C₁₆H₁₆NO₂Ru in P-1 | r2SCAN+rVV10 | electron effective mass 26.00 m_e
Rb₃PbNp₂O₉ in P-3m1 | DFT (r2SCAN) | electron effective mass 11.00 m_e
NbBr2F2 in Immm | r2SCAN+rVV10 | electron effective mass 4.50 m_e
K₂PdP₂S₆ in Pnma | r2SCAN+rVV10 | electron effective mass 3.60 m_e
Ca(OH)I in C2/m | r2SCAN+rVV10 | electron effective mass 0.33 m_e
TiSnO₃ in P2₁/m | r2SCAN+rVV10 | electron effective mass 3.60 m_e
LiTl₂VCl₆ in C2/m | r2SCAN+U+rVV10 | electron effective mass 10.00 m_e
CaCd₂NpO₆ in R3 | DFT (r2SCAN) | electron effective mass 7.40 m_e